Computed values

MS-B86bl gives the (110) surface of SrBaSi in F-43m (5.5 Å thick film) (remark: doubtful: it includes the strain energy of another functional's geometry) a surface energy per unit area of 0.42 J m⁻². r²SCAN+rVV10 gives Co2WTi3 in P4/mmm a N(E) within ~0.4 eV of E_F of 0.881 states/eV per atom.